amorphous InGaZnO4 with a low mass density of 5.24 g cm⁻³, In atom (bonded to 5 O at 2.05 to 2.33 Å), defect-free, quenched sample 3 by r2SCAN meta-GGA (remark: such values missed their lab check, which had only other elements; a learned potential made the glass; the sign means little, as η is near 1) => quadrupole coupling constant C_Q of ¹¹⁵In 195 MHz, electric-field-gradient (EFG) asymmetry η 0.95